Computed values

Y₂Sc₃GaN₆ (yttrium scandium gallium nitride) (space group C2/m, monoclinic) by N12 → bulk modulus 188 GPa
Y₂ZrP₃ (yttrium zirconium phosphide) (space group I4/mmm, tetragonal) by PET-OMat-S (machine-learned potential) → bulk modulus 97 GPa
Mn₆Co₅Ge (manganese cobalt germanide) (space group Cmmm, orthorhombic) by DFT (PBEsol) → bulk modulus 205 GPa
Zn-Ag compound ZnAg (space group Fd3̄m, cubic) by DFT (r2SCAN) → bulk modulus 102 GPa
LaO₁₂Sb₂Sn₂Y (space group P31m, trigonal) by SevenNet-0 (machine-learned potential) → bulk modulus 111 GPa
BeZn₃HgTe₅ (beryllium zinc mercury telluride) (space group P1, triclinic) by SevenNet-l3i5 (machine-learned potential) → bulk modulus 44 GPa
Li4Ba2AsP3 (space group Amm2) by DFT (r2SCAN) → bulk modulus 45 GPa
Ru-Co compound Ru₃Co₅ (space group Pmm2, orthorhombic) by MACE-MPA-0 (machine-learned potential) → bulk modulus 233 GPa